DFT results

According to GGA-PBEsol, trigonal AuCuSnBi (P3m1, no. 156) has an electronic DOS in a window of about ±0.2 eV centered on the Fermi energy of 0.441 states/eV per atom and a mean Fermi speed of 8.119 10⁵ m/s.